According to r²SCAN, K8Sn3SiO12 (Pm, monoclinic) (remark: doubtful: the cell and its end members may not have kept one structure) has an energy of mixing from K2SnO3 and K2SiO3 in the Pnma structure of 27.77 meV/atom.